Simulation summary

Q: What does DFT-LDA give for the neutral W_Se defect (site 2 of 6) in WMo₃Se₆Te₂ in P3m1, #156 (36-atom supercell, referenced to the pure elements) (remark: doubtful: it includes the strain energy of another functional's geometry)?
A: The energy of formation is 5.71 eV.

Q: What does rev-vdW-DF2 give for the neutral Va_Te defect (next to 3 V) in iron vanadium telluride FeVTe₄ in P-6m2, #187 (24-atom supercell, referenced to the pure elements)?
A: The energy of formation is 1.63 eV.

Task: estimate the r²SCAN result for the neutral Al_Ca defect in ordered Ba₀.₅Ca₀.₅Al₂ in Pmmm, #47 (24-atom supercell, referenced to the pure elements) (remark: doubtful: it includes the strain energy of another functional's geometry).
Answer: energy of formation 2.19 eV

Task: estimate the MACE-MPA-0 (machine-learned potential) result for the neutral Moᵢ defect in ordered W₀.₅Mo₀.₅Te₂ in P-6m2, #187 (24-atom supercell, referenced to the pure elements) (remark: doubtful: it includes the strain energy of another functional's geometry).
Answer: energy of formation 2.81 eV